Calculated properties

Within HSE06 hybrid DFT, a Ge3≡Ge• dangling bond near the GeO2/Ge(001) interface (1.5 Å into the Ge from interface 2, total charge +1, reaction: Ge-H + H on an anion → bare Ge + H2) (remark: one path at one site in one model; not checked against measurements) is found to have an E(TS) w.r.t. isolated neutral DB + gas-phase H2 + hole at E_VBM(Ge) of 0.61 eV. Within HISS, a Ge3≡Ge• dangling bond near the Al2O3/Ge(001) interface (0.6 Å into the Ge from interface 2, the lower (001) face of Ge against Al2O3, total charge +1, reaction: Ge-H + H in a bond of the channel → bare Ge + H2) (remark: one path at one site in one model; an end point may not be fully relaxed; more than one step, with one saddle converged; not checked against measurements) is found to have an E(TS) w.r.t. isolated neutral DB + gas-phase H2 + hole at E_VBM(Ge) of 1.11 eV. a Ge3≡Ge• dangling bond near the HfO2/Ge(001) interface (0.7 Å into the Ge from interface 2, the lower (001) face of Ge against HfO2, total charge +1, reaction: Ge-H + H on an anion → bare Ge + H2) was studied in HISS (remark: one path at one site in one model; the H2 is bound to the site; a doubtful saddle; no saddle lies above both ends; not checked against measurements), where its E(TS) w.r.t. isolated neutral DB + gas-phase H2 + hole at E_VBM(Ge) equals 0.06 eV.